DFT results

crystal & symmetry & system & method & remark & result \\
\hline
Si(001)-2×1 surface with a single subsurface Ge atom beneath the reactive site, otherwise clean & - & reaction H* + H* → H2(g) (recombinative desorption) at the two atoms of one dimer (Si-H and Si-H), 2.36 nm² cell & r²SCAN+rVV10 & this method missed its lab check on barriers & activation barrier 2.48 eV; backward barrier from the adsorbed products 0.45 eV \\
clean p(2×2)-reconstructed Si(100) surface with buckled dimers & - & etch step (*Si)2(*SiI)SiI → the surface without it + SiI2(g) (SiI2 leaving, with its neighbour's I; once the site has reacted with 1 I2), 1.18 nm² cell & RPBE//r²SCAN+rVV10 & r2SCAN+rVV10 missed its lab check on barriers; for the first to leave a perfect terrace; it's only for a move to another site; the saddle may be that of another motion & activation barrier 2.64 eV; barrier for the reverse step, starting from an intermediate 0.39 eV; maximum energy climb along the path through desorption, from any state to a later one 4.31 eV \\
gaseous NS⁻ & - & triplet, anion of: nitrogen monosulfide & ωB97X-D3(BJ) & - & zero-point energy 0.061 eV; vibrational wavenumber in the harmonic approximation 986 cm^-1 \\
dissociation of adsorbed cyclo[C(CH$_2$CH$_3$)CH$_2$CH$_2$CHCHCH] into cyclo[C(CH$_2$CH$_3$)CH$_2$CHCHCHCH]* and H* on Ru(10-15) & - & - & optB88-vdW//rev-vdW-DF2 & not checked against measurements & energy of reaction with all species adsorbed separately -0.36 eV \\
a-InGaO (In:Ga = 3:1) & - & In atom (with a share of the trapped electrons; neighbours O at 2.10, 2.12, 2.21, 2.30 and 2.40 Å; nearest metal In at 2.80 Å; 2.69 Å from the defect) at interstitial H (charge -1; as a hydroxyl; nearest metals In at 2.7 Å, In at 2.7 Å, In at 2.7 Å, In at 2.8 Å and In at 2.9 Å) & HSE06 ΔSCF on r²SCAN geometries & not checked against measurements; a learned potential made the glass; it may ionize in a larger cell; metals trap two of the electrons, and in HSE06 such forms are almost never as stable as charge +1; without the cell's charged background, about 0.2 eV higher per unit of positive charge & ΔBE(In 3d) relative to the In mean in the defect-free film -0.96 eV \\
GaP & - & Si$_{i}$ defect, in the lowest form on its migration path & r²SCAN & a rival form or path lies close; not checked against measurements & minimum principal component of the elastic dipole tensor for q = 0 (positive = expansive) 5.9 eV; median of the three elastic dipole tensor eigenvalues for the defect with charge 0 (positive when the crystal tends to expand) 11.7 eV; elastic dipole tensor, max. principal value (q = 0, > 0 for expansion) 22.5 eV \\
a-InGaZnO$_4$ (low density, 5.53 g/cc) & - & Ga atom (bonded to 4 O; 2.73 Å from the defect) at an O vacancy (charge +2; the missing O was bonded to 1 In, 1 Ga and 1 Zn; nearest metals Zn at 2.4 Å, In at 2.5 Å, Ga at 2.7 Å, Zn at 3.0 Å and In at 3.2 Å) & r²SCAN & not checked against measurements; a learned potential made the glass; without the cell's charged background, about 0.2 eV higher per unit of positive charge; with the core hole its sign may differ & Ga 1s binding energy shift without final-state effects, relative to the Ga average in the defect-free film 0.42 eV; defect-induced initial-state shift in the Ga 1s binding energy of the same atom 0.38 eV \\
isolated slab of 6 cation layers cut parallel to the (001) plane of β-Ga$_2$O$_3$ (space group C2/m) & - & indexed on a 12.2 × 3.0 × 5.8 Å cell, 2×1 cell, with 1 × (O replaced by 2 Cl) on each face per 37 Å² cell & r²SCAN+rVV10 & the same calculation in HSE06 missed its lab check; the k-mesh can miss a band edge & IE from the bulk valence band edge (two-face mean) 7.89 eV \\
amorphous Ga-Zn oxide (Ga:Zn = 1:5) & - & Ga atom (bonded to 4 O; 3.05 Å from the defect) at interstitial H (charge -1; as a hydroxyl; nearest metals Zn at 2.2 Å, Ga at 2.3 Å, Zn at 2.5 Å, Zn at 2.6 Å and Zn at 2.7 Å) & r²SCAN & such values missed their lab check; a learned potential made the glass; metals trap two of the electrons, and in HSE06 such forms are almost never as stable as charge +1; includes a lasting rearrangement of the glass & ⁷¹Ga NMR quadrupolar coupling parameter C_Q 14.0 MHz; quadrupolar asymmetry parameter η$_Q$ 0.46 \\
S on the Al site at the Σ3 (112)[1-10] symmetric tilt grain boundary of CsCl-type NiAl & - & 1.24 solute atoms per nm² & LAK + Landauer transport & the same calculation in r2SCAN missed its lab check on pure metals' clean boundaries; may not be converged & ΔRA relative to the clean boundary 0.176 fΩ m²; area-specific resistance 0.482 fΩ m²; mean electron reflection probability 33.5 %; Landauer G/A 0.6950 ×10¹⁵ S/m² \\
Si$_2$H$_6$* → 2 SiH$_3$* on Si-precovered Mo(110) (10.7 Si/nm²) & - & 1.12 nm² cell & RPBE//rev-vdW-DF2 & - & activation barrier for the back reaction starting from separately adsorbed products 2.08 eV; E$_{TS}$ − E(gas-phase reactant) 1.09 eV \\
amorphous Al$_2$O$_3$ film surface with an areal OH density of 7.2/nm² & - & reaction O-H* + Ru(EtCp)(dmpd) → O-Ru(dmpd)* + EtCpH (Ru(EtCp)(dmpd) = (2,4-dimethylpentadienyl)(ethylcyclopentadienyl)ruthenium), 1.11 nm² cell & optB88-vdW//r²SCAN+rVV10 & not checked against measurements; one patch of a glass that a learned potential made; the slab has a lower form & ΔE$_{rxn}$ (separated reactants → adsorbed products) -0.13 eV; reaction energy from the separated reactants to the separated products 1.23 eV; desorption energy of the gaseous by-product 1.36 eV \\
H$_3$O⁺-assisted hydrolytic cleavage of the Ge–O linkage of Ge(OH)$_3$-OSi(OH)$_3$ (a molecular model of SiGe oxide) in water & - & 3 further explicit waters, etchant at 1 mol/L, associative path & ωB97M-V/SMD//B3LYP-D4 & this method missed its lab check; probably too high, as the hydronium must stay beside the bond & product complex (PC) electronic energy relative to infinitely separated reactants -44.8 kJ mol⁻¹ \\
vacancy on an O site in an Mo(110)/a-SiO$_2$/Mo(110) stack enriched by 1.8 O atoms per square nanometre & - & 3.6 Å from the electrode's outer plane at interface 2, in the amorphous SiO2, at a site bonded to 2 Si, 8.9×10¹³ per cm² & r²SCAN & one site in one model; includes a wider rearrangement of the stack; not checked against measurements & defect formation energy at the electrode Fermi level, referenced to O$_2$ molecules 5.27 eV; energy change on transferring O from this site to an interstitial site within the gate metal (negative if favorable) 4.31 eV \\
O at an interstitial site in amorphous In-Ga-Zn oxide (In:Ga:Zn = 10:1:1 at. ratio) & - & at a site where it rests at charge 0 as a peroxide ion, with O bonded to In at 2.18 Å, In at 2.26 Å, and O bonded to In at 2.16 Å, In at 2.22 Å & HSE06 & a learned potential made the glass; not checked against measurements, and a related check on crystals missed; the RPA puts such levels lower in energy; one site in one model & (2−/0) thermodynamic transition level below the conduction band edge 0.49 eV \\
monolayer MoS2, after replacing 8.6 S per nm² by O & - & removal of one surface atom as SO2(g), 1.40 nm² cell & RPBE//r²SCAN+rVV10 & not checked against measurements; an upper bound & energy required for removal at the least strongly held site found, any ligands being taken from the surface 7.17 eV \\
α-cristobalite SiO$_2$(101) with 4.9 Q³ silanols per nm² & - & reaction O-[C3H9Si]* + MoO2Cl2 → O-MoOCl2(O[C3H9Si])* at a full inhibitor layer of (dimethylamino)trimethylsilane (bound by SiMe3(NMe2) + H* → SiC3H9* + C2H7N; 2.5 per nm²), 1.63 nm² cell, gas at 10 Pa & transition-state theory on HSE06-D3(BJ)//r²SCAN+rVV10 & not checked against measurements; the product can fall back, so it assumes a further step that takes 1 s; with estimated vibrations & common logarithm of the net per-site reaction rate in s⁻¹ at 250 °C, competition from other reactions ignored -16.2; common logarithm of the net per-site reaction rate in s⁻¹ at 400 °C, competition from other reactions ignored -13.0; common logarithm of the net per-site reaction rate in s⁻¹ at 550 °C, competition from other reactions ignored -11.7 \\
beta-N$_4$Si$_3$ & P6$_3$/m & Nb$_{Si}$ defect, net spin 0 μB at charge +1 and 1 μB at charge 0 & HSE06 & such values missed their lab check & relaxation energy in charge state +1, from the equilibrium geometry of charge state 0 0.72 eV; S$_{HR}$ in charge state +1, from the geometry of charge state 0 11; ħΩ (charge +1, +1/0 configuration coordinate) 52 meV; relaxation energy in charge state 0, from the equilibrium geometry of charge state +1 0.71 eV; S$_{HR}$ in charge state 0, from the geometry of charge state +1 12; ħΩ (charge 0, +1/0 configuration coordinate) 51 meV \\
a-InGaZnO (In:Ga:Zn = 3:1:2) & - & In atom (bonded to 5 O at 2.08 to 2.22 Å), defect-free, quenched sample 7 & LAK on r²SCAN geometries & such values missed their lab check, which had only other elements; a learned potential made the glass & C_Q(¹¹⁵In) 117 MHz \\
Cd-doped wurtzite ZnO with Cd on 25% of cation sites & - & (0001) film at +3% biaxial strain, one quasi-random Zn36Cd12O48 cell & r²SCAN & the same calculation in r2SCAN+rVV10 missed its lab check & ε$_∞$,⊥ 4.98; ion-clamped dielectric constant parallel to c 4.87 \\
the reaction MoOBr2* → MoBr2* + O* on Si-terminated Mo3Si(110) & - & - & harmonic transition-state theory on r²SCAN+rVV10//rev-vdW-DF2 & the same calculation in rev-vdW-DF2 missed its lab check on barriers & log10 of the forward rate constant in s⁻¹ at 200 °C 6.5; log10 of the forward rate constant in s⁻¹ at 300 °C 7.5; log10 of the forward rate constant in s⁻¹ at 400 °C 8.2; base-10 logarithm of the per-site reverse rate constant in s⁻¹ at 300 °C and unit coverages 9.1 \\
clean W(110) & - & reaction HfCl4 → HfCl3* + Cl* at a full inhibitor layer of acetic acid (bound by AcOH → C2H3O2* + ½ H2; 7.4 per nm²), less one molecule per cell,, 1.48 nm² cell & optB88-vdW//r²SCAN+rVV10 & not checked against measurements; the inhibitors move aside, over an unknown barrier & TS energy relative to separated reactants 1.92 eV; reaction barrier from the adsorbed state 2.39 eV; transition-state energy difference between the inhibited and uninhibited surfaces (inhibited − uninhibited, each at its best site) 4.36 eV; ΔE$_{rxn}$ (separated reactants → adsorbed products) 0.75 eV \\
freestanding HfO$_2$ membrane with (011) faces and 8 cation layers, derived from the polar oIII polymorph (Pca2_1) & - & polar axis c, with 3 NH3 taken up on each face per 37 Å² cell & r²SCAN+rVV10 & not checked against measurements; includes the effect of the field from its faces' net charge; rough, as the bare film leaves this phase & binding energy per adsorbed NH$_3$ relative to the pristine film (negative for favorable binding) -0.922 eV \\
a-InGaZnO (In:Ga:Zn = 1:3:6) & - & Ga atom (bonded to 4 O; 3.53 Å from the defect) at an O vacancy (charge 0; the missing O was bonded to 1 In, 1 Ga and 2 Zn; nearest metals Ga at 1.7 Å, Zn at 1.7 Å, Zn at 1.9 Å, In at 2.8 Å and Ga at 3.5 Å) & LAK on r²SCAN geometries & such values missed their lab check; a learned potential made the glass & ⁷¹Ga NMR quadrupolar coupling parameter C_Q 20.7 MHz \\
gas-phase dissociative electron attachment e⁻ + Rh(dmae) → Rh⁻ + dmae & - & dmae: 2-dimethylaminoethoxo & r²SCAN-D4//ωB97X-D3(BJ) & not checked against measurements; a ground state's spin is unsure; an atom's spin-orbit lowering may be too small & 0 K thermochemical threshold energy 2.06 eV \\
BuPO3H2 adsorbed on 4H-SiC(0001), with one OH on each top Si atom & - & coverage 0.56 per nm², intact & r²SCAN+rVV10 & an idealized termination & net charge of the adsorbed species by Bader partitioning 0.03 e; ΔE$_{vac}$ on adsorption -0.18 eV \\
cyclo-C(CHCH$_3$)CHCHCHCH adsorption structure on CoAl(110) with Al/Co surface termination & - & - & RPBE//rev-vdW-DF2 & the same calculation in rev-vdW-DF2 missed its lab check & adsorption energy E$_{ads}$ (negative = bound) -0.79 eV; formation energy w.r.t. CH$_4$(g) + H$_2$(g) 8.24 eV \\
Sn–O bond cleavage in Sn(OH)$_3$-OSn(OH)$_3$ (a cluster model of SnO$_2$) by Cl⁻ in aqueous solution & - & 3 further explicit waters, etchant at 1 mol/L, a path on which the metal first binds the new group & r²SCAN-D4/SMD//B3LYP-D4 & this method missed its lab check; the metal has fewer neighbors than in many solids, so may react far more easily than its film; the metal may hold too few waters; ωB97M-V's barriers on metals are below measured ones; forms with a further bridge, which can be much lower, were left out & maximum Gibbs energy rise from the reactants or any minimum to a later transition state at 25 °C 46.3 kJ mol⁻¹; log10(k$_{Eyring}$/s⁻¹) per bond at 25 °C with 1 mol/L etchant 4.7 \\
a-InGaZnO (In:Ga:Zn = 5:1:6) & - & Zn atom (bonded to 4 O at 1.91 to 2.14 Å), defect-free, quenched sample 4 & LAK on r²SCAN geometries & such values missed their lab check; a learned potential made the glass & ⁶⁷Zn NMR quadrupolar coupling parameter C_Q 28.6 MHz \\
polar orthorhombic (Pca21) Hf0.5Zr0.5O2 with Mg on 6.25% of the cation sites and compensating vacancies on 3.12% of the O sites & - & (111) film at +2% biaxial strain, one quasi-random Hf15Zr15Mg2O62 cell & HSE06 on r²SCAN+rVV10 geometries & not checked against measurements & calculated E$_{gap}$ (counting any defect levels) 5.4 eV \\
a-InGaZnO (In:Ga:Zn = 1:4:1) & - & O atom (bonded to 3 Ga; 3.17 Å from the defect) at interstitial H (charge +1; as a hydroxyl; nearest metals In at 2.4 Å, Ga at 2.5 Å, Ga at 2.6 Å, Ga at 2.8 Å and Ga at 3.0 Å) & r²SCAN & not checked against measurements; a learned potential made the glass; without the cell's charged background, about 0.2 eV higher per unit of positive charge; with the core hole its sign may differ & O 1s binding energy shift without final-state effects, relative to the O average in the defect-free film 0.44 eV; defect-induced initial-state shift in the O 1s binding energy of the same atom 0.02 eV \\
rock-salt MgO with 2 Be for Mg in 16 formula units & - & one quasi-random cell, (001) film at 0% biaxial strain, space group Cm & GGA-PBEsol & not checked against measurements & minimum Γ-point optical phonon wavenumber (32-atom cell, without LO/TO splitting) 197 cm^-1; Gamma-point frequency of the top optical branch (32-atom cell, nonanalytic term omitted) 843 cm^-1 \\